bare Co(0001), surface Co atom (bonded to 9 Co, and to Sn of the adsorbate; level with the adsorbate-free surface's top heavy atom; one of 2 alike) beside reacted SnCl4 (split into Sn (on Co) and 4 × Cl (on Co)), coverage 1.19 per nm² | r2SCAN ΔSCF on r2SCAN+rVV10 geometries (remark: its lab check passed, but had no case like this; its calibration, in a metal, may not carry over; other products may be lower; about the mean of a spin-split line) | EB(Co 2p3/2) (EF = 0, calibrated to one experimental line) 778.36 eV